{"compound": "Ti impurity at the coincidence interface of (111)-oriented Cu and (110)-oriented Mo", "system": "most stable site, one solute atom per 1.11 nm², matched at 10:8 surface cells, rotated by 5.3°, Mo strained by 0.3% and -1.7%", "method": "r2SCAN", "remark": "an idealized interface, with no sites tried inside the Mo", "solute-to-nearest-Cu distance for the Ti solute [Å]": 2.54, "solute-to-nearest-Mo distance for the Ti solute [Å]": 2.65, "QTAIM charge of the Ti solute [e]": 1.30, "m_Hirshfeld of the Ti solute [μ_B]": 0.00, "Voronoi polyhedral volume of the Ti solute atom [Å3]": 13.2}